Calculated properties

- KBaBiI6 (P312): MACE-MPA-0 (machine-learned potential) C11 6.44 GPa, C12 10.62 GPa, C13 5.24 GPa, C33 8.94 GPa, C44 2.19 GPa
- ZnCa3O4 (Cmmm), uniaxial [001] strain of -1.6%: rigid-ion Morse (force field) energy relative to the unstrained structure 1.357 meV/atom, tension-positive uniaxial stress -2.163 GPa
- Co2C (Pnnm), uniaxial [100] strain of +2.4%: OFR2 density of states within about 0.2 eV of the Fermi energy 1.014 states/eV per atom, energy relative to the unstrained structure 3.300 meV/atom, tension-positive uniaxial stress 4.964 GPa
- BAlAs2 (Pmm2), (001) plane strained biaxially by +1.5%: HSE06 hybrid DFT lattice constant a 3.715 Å, unit-cell edge length b 11.53 Å, lattice parameter c 5.103 Å, crystallographic density Dx 4.277 g/cm3, average nearest-neighbour interatomic distance 2.201 Å, shortest center-to-vertex distance in the As coordination polyhedron 2.103 Å
- GaNi2Ag (P4/mmm): DFT (PBEsol) C33 220.9 GPa, C44 108.5 GPa, Poisson's ratio νH in the Hill approximation 0.319, longitudinal acoustic velocity (polycrystalline average) 5.258 km/s, speed of sound (shear waves, polycrystal) 2.713 km/s, Debye temperature from elastic constants 388.3 K
- ZnPdV4 (P4/mmm), lattice parameters set to V4NiZn values: HSE06 hybrid DFT (remark: without LO-TO splitting) highest Γ-point phonon frequency 353 cm⁻¹
- Pt6Fe3Sc2Zr (C2/m): DFT (PBEsol) density of states within about 0.4 eV of the Fermi energy 0.698 states/eV per atom, spin polarization near the Fermi level -76.58 %, isotropic shear modulus μ (Hill approximation) 97.86 GPa, E_VRH 253.1 GPa, Γ-point frequency of the computational cell's topmost phonon branch 270.2 cm⁻¹, maximum atom-resolved spin moment 2.550 μB
- ZnCoRuHf (F-43m): DFT (PBEsol) bulk resistivity at room temperature 25.8 micro-ohm cm